amorphous InGaZnO4, O atom (bonded to 3 Ga; 3.43 Å from the defect) at interstitial H (charge -1; as H on metal; nearest metals Zn at 1.6 Å, In at 1.9 Å, Zn at 2.5 Å, Ga at 3.5 Å and Ga at 3.5 Å) by HSE06 on r2SCAN geometries (remark: such values missed their lab check; a learned potential made the glass; usually not the lowest form at this charge) → quadrupole coupling C_Q of ¹⁷O 4.00 MHz